Computed values

| compound | case | theory | remark | quadrupole coupling C_Q of ²H [MHz] | field-gradient asymmetry η |
|---|---|---|---|---|---|
| amorphous In-Ga oxide (In:Ga = 1:2) | H atom (of a hydroxyl; nearest O at 0.982 and 1.89 Å; its O has Ga at 1.87 Å (which has 4 O), Ga at 2.00 Å (5 O)) at interstitial H (charge -1; as a hydroxyl; nearest metals Ga at 2.3 Å, Ga at 2.4 Å, Ga at 2.6 Å, Ga at 3.0 Å and In at 3.3 Å) | LAK on r2SCAN geometries | such values missed their lab check, which had only other elements; a learned potential made the glass; metals trap two of the electrons, and in HSE06 such forms are almost never as stable as charge +1 | 0.240 | 0.11 |
| amorphous In-Zn-O with In:Zn = 1:2 | H atom (neighbours Zn at 1.82 Å (which has 4 O), In at 1.96 Å (5 O); nearest O at 2.61 and 2.70 Å) at interstitial H (charge -1; as H on metal; nearest metals Zn at 1.8 Å, In at 2.0 Å, Zn at 2.8 Å, Zn at 3.0 Å and In at 3.0 Å) | HSE06 on r2SCAN geometries | such values missed their lab check, which had only other elements; a learned potential made the glass; usually not the lowest form at this charge | 0.048 | 0.14 |
| In-Ga-Zn oxide (amorphous, 4:2:3 metal atomic ratio) | H atom (neighbours Zn at 1.58 Å (which has 3 O), In at 2.01 Å (5 O); nearest O at 2.60 and 2.69 Å) at interstitial H (charge -1; as H on metal; nearest metals Zn at 1.6 Å, In at 2.0 Å, Zn at 2.7 Å, Zn at 2.8 Å and Zn at 3.1 Å) | LAK on r2SCAN geometries | such values missed their lab check, which had only other elements; a learned potential made the glass; usually not the lowest form at this charge; includes a lasting rearrangement of the glass | 0.071 | 0.34 |
| reduced-density amorphous InGaZnO₄ (ρ = 5.53 g cm⁻³) | H atom (neighbours Zn at 1.63 Å (which has 3 O), In at 1.89 Å (5 O); nearest O at 2.70 and 2.74 Å) at an O vacancy holding one H (charge -1; as H on metal; the missing O was bonded to 3 In and 1 Zn; nearest metals Zn at 2.1 Å, In at 2.3 Å, In at 2.5 Å, In at 2.5 Å and In at 2.8 Å) | DFT (r2SCAN) | such values missed their lab check, which had only other elements; a learned potential made the glass; it may ionize in a larger cell; metals trap two of the electrons, and in HSE06 such forms are almost never as stable as charge +1 | 0.075 | 0.20 |
| In-Ga-Zn oxide (amorphous, 2:3:1 metal atomic ratio) | H atom (of a hydroxyl; nearest O at 0.981 and 1.83 Å; its O has Ga at 1.94 Å (which has 5 O), Zn at 2.04 Å (6 O)) at interstitial H (charge -1; as a hydroxyl; nearest metals Ga at 2.4 Å, Zn at 2.6 Å, In at 2.8 Å, Ga at 3.0 Å and Ga at 3.1 Å) | DFT (r2SCAN) | such values missed their lab check, which had only other elements; a learned potential made the glass; metals trap two of the electrons, and in HSE06 such forms are almost never as stable as charge +1; includes a lasting rearrangement of the glass | 0.240 | 0.06 |
| In-Ga-Zn oxide (amorphous, 3:1:1 metal atomic ratio) | H atom (neighbours In at 1.89 Å (which has 5 O), In at 2.20 Å (5 O); nearest O at 2.53 and 2.66 Å) at interstitial H (charge -1; as H on metal; nearest metals In at 1.9 Å, In at 2.2 Å, Ga at 2.8 Å, Zn at 2.9 Å and In at 2.9 Å) | DFT (r2SCAN) | such values missed their lab check, which had only other elements; a learned potential made the glass; usually not the lowest form at this charge | 0.031 | 0.54 |
| amorphous In-Ga-O with In:Ga = 1:1 | H atom (neighbours Ga at 1.67 Å (which has 4 O), In at 2.03 Å (4 O); nearest O at 2.35 and 2.36 Å) at an O vacancy with one H 2.1 Å away (charge -1; as H on metal; the missing O was bonded to 1 In and 2 Ga; the metals nearest to the vacant site are Ga at 1.4 Å, In at 1.7 Å, Ga at 2.5 Å, Ga at 3.4 Å and Ga at 3.4 Å) | LAK on r2SCAN geometries | such values missed their lab check, which had only other elements; a learned potential made the glass; the structure isn't a minimum in HSE06; metals trap two of the electrons, and in HSE06 such forms are almost never as stable as charge +1 | 0.046 | 0.74 |
| amorphous Ga-Zn-O with Ga:Zn = 1:5 | H atom (neighbours Zn at 1.56 Å (which has 3 O); nearest O at 2.68 and 2.76 Å) at interstitial H (charge -1; as H on metal; nearest metals Zn at 1.6 Å, Ga at 2.6 Å, Zn at 2.7 Å, Zn at 3.0 Å and Ga at 3.0 Å) | DFT (r2SCAN) | such values missed their lab check, which had only other elements; a learned potential made the glass; usually not the lowest form at this charge; includes a lasting rearrangement of the glass | 0.065 | 0.07 |
| amorphous In-Ga-O with In:Ga = 2:1 | H atom (of a hydroxyl; nearest O at 0.974 and 2.08 Å; its O has In at 2.17 Å (which has 6 O), In at 2.20 Å (6 O), In at 2.27 Å (6 O)) at an O vacancy holding two H (charge +2; as one H on metal and a hydroxyl; the missing O was bonded to 1 In and 2 Ga; nearest metals Ga at 2.0 Å, Ga at 2.1 Å, In at 2.4 Å, In at 3.0 Å and Ga at 3.7 Å) | DFT (r2SCAN) | such values missed their lab check, which had only other elements; a learned potential made the glass | 0.271 | 0.01 |
| amorphous In-Ga-Zn oxide (In:Ga:Zn = 1:2:1) | H atom (neighbours Zn at 1.64 Å (which has 4 O), In at 2.00 Å (4 O); nearest O at 2.63 and 2.73 Å) at an O vacancy holding one H (charge -1; as H on metal; the missing O was bonded to 1 In, 1 Ga and 1 Zn; nearest metals Ga at 1.6 Å, Zn at 1.7 Å, In at 2.5 Å, Zn at 3.2 Å and Ga at 3.2 Å) | LAK on r2SCAN geometries | such values missed their lab check, which had only other elements; a learned potential made the glass; metals trap two of the electrons, and in HSE06 such forms are almost never as stable as charge +1 | 0.049 | 0.63 |
| amorphous In-Zn oxide (In:Zn = 5:1) | H atom (neighbours In at 1.78 Å (which has 5 O), In at 2.27 Å (5 O); nearest O at 2.46 and 2.52 Å) at interstitial H (charge -1; as H on metal; nearest metals In at 1.8 Å, In at 2.3 Å, In at 2.5 Å, In at 3.1 Å and In at 3.1 Å) | DFT (r2SCAN) | such values missed their lab check, which had only other elements; a learned potential made the glass; usually not the lowest form at this charge; includes a lasting rearrangement of the glass | 0.052 | 0.31 |
| amorphous In₂O₃ | H atom (of a hydroxyl; nearest O at 0.969 and 3.08 Å; its O has In at 2.21 Å (which has 6 O), In at 2.24 Å (6 O), In at 2.25 Å (6 O); H at 1.64 Å) at two interstitial H from a split H2 (charge 0; as one H on metal and a hydroxyl; the metals nearest to either H are In at 1.7 Å, In at 2.7 Å, In at 2.8 Å, In at 2.9 Å and In at 3.2 Å) | DFT (r2SCAN) | such values missed their lab check, which had only other elements; a learned potential made the glass; includes a lasting rearrangement of the glass | 0.285 | 0.02 |
| In-Ga-Zn oxide (amorphous, 1:1:4 metal atomic ratio) | H atom (neighbours Zn at 1.67 Å (which has 3 O), Zn at 1.67 Å (3 O); nearest O at 2.64 and 2.73 Å) at an O vacancy holding two H (charge 0; as two H on metals; the missing O was bonded to 2 In and 2 Zn; nearest metals In at 2.0 Å, Zn at 2.1 Å, Zn at 2.2 Å, In at 2.9 Å and Ga at 3.1 Å) | LAK on r2SCAN geometries | such values missed their lab check, which had only other elements; a learned potential made the glass | 0.073 | 0.31 |
| amorphous Ga-Zn-O with Ga:Zn = 1:2 | H atom (of a hydroxyl; nearest O at 1.033 and 1.46 Å; its O has Ga at 1.99 Å (which has 3 O), Zn at 2.01 Å (4 O), Zn at 2.08 Å (4 O)) at interstitial H (charge -1; as a hydroxyl; nearest metals Ga at 2.4 Å, Zn at 2.5 Å, Zn at 2.5 Å, Zn at 2.7 Å and Zn at 2.7 Å) | LAK on r2SCAN geometries | such values missed their lab check, which had only other elements; a learned potential made the glass; metals trap two of the electrons, and in HSE06 such forms are almost never as stable as charge +1; includes a lasting rearrangement of the glass | 0.125 | 0.10 |
| amorphous Ga-Zn-O with Ga:Zn = 1:1 | H atom (neighbours Ga at 1.53 Å (which has 3 O); nearest O at 2.16 and 2.76 Å) at an O vacancy with one H 3.9 Å away (charge -1; as H on metal; the missing O was bonded to 3 Ga; the metals nearest to the vacant site are Ga at 1.3 Å, Ga at 1.5 Å, Zn at 1.8 Å, Zn at 3.2 Å and Zn at 3.3 Å) | LAK on r2SCAN geometries | such values missed their lab check, which had only other elements; a learned potential made the glass; metals trap two of the electrons | 0.082 | 0.03 |
| In-Ga-Zn oxide (amorphous, 1:3:6 metal atomic ratio) | H atom (neighbours Ga at 1.62 Å (which has 3 O), Zn at 1.77 Å (3 O); nearest O at 2.66 and 2.70 Å) at an O vacancy holding one H (charge +1; as H on metal; the missing O was bonded to 1 Ga and 3 Zn; nearest metals Ga at 1.7 Å, Zn at 2.0 Å, Zn at 2.1 Å, Zn at 2.6 Å and Zn at 3.4 Å) | DFT (r2SCAN) | such values missed their lab check, which had only other elements; a learned potential made the glass | 0.071 | 0.33 |
| In-Ga-Zn oxide (amorphous, 2:1:1 metal atomic ratio) | H atom (of a hydroxyl; nearest O at 0.973 and 2.26 Å; its O has In at 2.18 Å (which has 5 O), In at 2.30 Å (6 O), In at 2.31 Å (5 O); H at 2.28 Å) at an O vacancy holding two H (charge +2; as one H on metal and a hydroxyl; the missing O was bonded to 1 In, 2 Ga and 1 Zn; nearest metals Ga at 1.7 Å, Zn at 2.0 Å, In at 2.2 Å, Ga at 2.9 Å and In at 3.8 Å) | HSE06 on r2SCAN geometries | such values missed their lab check, which had only other elements; a learned potential made the glass | 0.276 | 0.02 |
| amorphous In-Ga-Zn oxide (In:Ga:Zn = 1:4:1) | H atom (neighbours Ga at 1.64 Å (which has 4 O), Ga at 1.92 Å (4 O); nearest O at 2.30 and 2.46 Å) at an O vacancy holding one H (charge -1; as H on metal; the missing O was bonded to 1 In and 2 Ga; nearest metals In at 1.8 Å, Ga at 1.8 Å, Ga at 2.4 Å, Ga at 3.2 Å and Ga at 3.3 Å) | DFT (r2SCAN) | such values missed their lab check, which had only other elements; a learned potential made the glass; metals trap two of the electrons, and in HSE06 such forms are almost never as stable as charge +1 | 0.056 | 0.44 |
| amorphous Ga-Zn-O with Ga:Zn = 2:1 | H atom (of a hydroxyl; nearest O at 0.989 and 1.62 Å; its O has Ga at 1.88 Å (which has 5 O), Zn at 1.90 Å (4 O)) at interstitial H (charge +1; as a hydroxyl; nearest metals Ga at 2.4 Å, Zn at 2.5 Å, Zn at 2.6 Å, Ga at 2.7 Å and Ga at 3.0 Å) | LAK on r2SCAN geometries | such values missed their lab check, which had only other elements; a learned potential made the glass; includes a lasting rearrangement of the glass | 0.208 | 0.08 |
| amorphous In-Ga-O with In:Ga = 1:5 | H atom (of a hydroxyl; nearest O at 0.964 and 2.30 Å; its O has Ga at 1.97 Å (which has 5 O), Ga at 2.09 Å (5 O), Ga at 2.25 Å (5 O)) at interstitial H (charge -1; as a hydroxyl; nearest metals Ga at 2.6 Å, Ga at 2.6 Å, Ga at 2.8 Å, Ga at 2.8 Å and In at 3.0 Å) | LAK on r2SCAN geometries | such values missed their lab check, which had only other elements; a learned potential made the glass; the structure isn't a minimum in HSE06; metals trap two of the electrons, and in HSE06 such forms are almost never as stable as charge +1; includes a lasting rearrangement of the glass | 0.299 | 0.03 |
| amorphous Ga-Zn oxide (Ga:Zn = 5:1) | H atom (of a hydroxyl; nearest O at 0.973 and 2.08 Å; its O has Ga at 1.83 Å (which has 4 O), Ga at 2.06 Å (5 O)) at interstitial H (charge +1; as a hydroxyl; nearest metals Ga at 2.4 Å, Zn at 2.6 Å, Ga at 2.6 Å, Zn at 3.1 Å and Ga at 3.1 Å) | HSE06 on r2SCAN geometries | such values missed their lab check, which had only other elements; a learned potential made the glass; includes a lasting rearrangement of the glass | 0.273 | 0.10 |
| amorphous In-Ga-Zn oxide (In:Ga:Zn = 1:1:2) | H atom (neighbours Ga at 1.66 Å (which has 4 O), In at 1.87 Å (5 O); nearest O at 2.34 and 2.43 Å) at interstitial H (charge -1; as H on metal; nearest metals Ga at 1.7 Å, In at 1.9 Å, Zn at 2.8 Å, Zn at 2.9 Å and Zn at 3.2 Å) | DFT (r2SCAN) | such values missed their lab check, which had only other elements; a learned potential made the glass; usually not the lowest form at this charge | 0.091 | 0.05 |
| amorphous In-Zn-O with In:Zn = 1:5 | H atom (of a hydroxyl; nearest O at 0.975 and 2.28 Å; its O has Zn at 2.04 Å (which has 4 O), Zn at 2.13 Å (4 O), Zn at 2.17 Å (5 O)) at interstitial H (charge +1; as a hydroxyl; nearest metals Zn at 2.4 Å, Zn at 2.4 Å, Zn at 2.5 Å, Zn at 2.8 Å and Zn at 2.8 Å) | LAK on r2SCAN geometries | such values missed their lab check, which had only other elements; a learned potential made the glass | 0.272 | 0.02 |
| amorphous In-Ga-O with In:Ga = 3:1 | H atom (neighbours In at 1.82 Å (which has 5 O), In at 1.94 Å (5 O); nearest O at 2.36 and 2.54 Å) at interstitial H (charge -1; as H on metal; nearest metals In at 1.8 Å, In at 1.9 Å, Ga at 2.8 Å, In at 3.1 Å and In at 3.4 Å) | LAK on r2SCAN geometries | such values missed their lab check, which had only other elements; a learned potential made the glass; usually not the lowest form at this charge | 0.079 | 0.07 |